GeSi2C2Sn [#44], (100) facet, 6.2 Å film; PET-OMat-S (machine-learned potential); surface formation energy 1.45 J/m²